With RPBE, we obtain for an isolated Mo adatom on Ru(0001) under 3% biaxial compressive strain (remark: the same calculation in r2SCAN+rVV10 missed its lab check on metal adatoms) an adatom adsorption energy E_ads (gas-phase atom as zero, negative if bound) of -4.590 eV.
Calculations on an atomic Cl adlayer on Si-terminated TiSi(210) (b < c < a) (supercell area of 0.97 nm²) with rev-vdW-DF2 (remark: not checked against measurements; at best metastable in rev-vdW-DF2; may be far too high, as forms that rebuild the surface were set aside) yield a mean reaction energy per adsorbate for forming the adlayer from Cl2(g), at 13.3 nm⁻² of -1.33 eV.